{"compound": "Ag-Sn-Bi compound AgSn2Bi3", "space_group": "Cc, monoclinic", "method": "r2SCAN+rVV10", "density of states within about 0.4 eV of the Fermi energy [states/eV per atom]": 0.182}
{"compound": "Zr-Ni-Cu-Al compound ZrNiCuAl", "space_group": "F-43m, cubic", "method": "EAM (force field)", "C11 [GPa]": 101.0, "C12 [GPa]": 105.2, "C44 [GPa]": 50.25}
{"compound": "BaPtBiO6", "space_group": "P312", "method": "DFT-PBEsol", "C33 [GPa]": 92.62, "C44 [GPa]": 32.86, "νH": 0.339, "longitudinal wave speed cL in a polycrystal [km/s]": 4.183, "aggregate shear-wave velocity VS [km/s]": 2.064, "Debye temperature derived from elastic moduli [K]": 272.4}
{"compound": "Li-Zr-Ir-Sn compound LiZrIrSn", "space_group": "F-43m, cubic", "method": "WC", "atomic volume [Å³/atom]": 16.6}